PBE+D3(BJ) run on trigonal H2CdO2 in P-3m1, no. 164, sheet, 2 layers finished: valence band maximum below the vacuum level = 4.37 eV
r2SCAN+D3(BJ) run on BiSbTe3 in R3m, sheet, 1 layer (remark: doubtful) finished: valence band maximum below the vacuum level = 5.22 eV
GGA-PBE run on rhombohedral InAlSb2(11-20) slab in R3m, no. 160, 9.1 Å film finished: valence band maximum below the vacuum level = 4.75 eV
optB86b-vdW run on LaCoSi in P4/nmm, (100) surface, 4.0 Å film finished: valence band maximum below the vacuum level = 3.16 eV
HSE run on rhombohedral Al2NP(11-20) slab in R3m, no. 160, 3.4 Å film finished: valence band maximum below the vacuum level = 6.45 eV
HSE06+D3(BJ) run on trigonal GaAlP2(11-20) slab in P3m1, no. 156, 9.6 Å film finished: valence band maximum below the vacuum level = 6.10 eV
DFT-LDA run on monoclinic MgSiO3(100) slab in C2/m, no. 12, 10.3 Å film finished: valence band maximum below the vacuum level = 6.76 eV
HSE06@PBE run on Sb4S3Te3, neutral S antisite on the Te site (site 1 of 3) in a sheet, 20-atom cell (remark: doubtful) finished: valence band maximum below the vacuum level = 5.39 eV
GGA-PBEsol run on 3C-SiC in F-43m, (110) surface, 12.3 Å film, hydrogen-capped finished: valence band maximum below the vacuum level = 5.05 eV
GGA-PBE run on HfSTe, sheet, under +2% of biaxial strain in its plane finished: valence band maximum below the vacuum level = 4.77 eV
PW91 run on cubic SrCaOsH6(110) slab in F-43m, no. 216, 5.2 Å film finished: valence band maximum below the vacuum level = 3.87 eV
PBE+D3(BJ) run on tolbachite (CuCl2) in C2/m, no. 12, sheet, 3 layers finished: valence band maximum below the vacuum level = 6.59 eV